DFT results

With DFT (r2SCAN), we obtain for O substituting for N (next to 1 Hf, 1 Ti and 4 Zr) in HfZr3TiN5 (I4mm) (4% O) a near-Fermi-level density of states (DOS, window half-width ≈ 0.4 eV) of 0.362 states/eV per atom.
Calculations on the neutral point defect Va_F in Li2WF6 (P-31m) (simulation box of 27 atoms) with DFT (LDA) yield a near-Fermi-level density of states (DOS, window half-width ≈ 0.4 eV) of 0.896 states/eV per atom.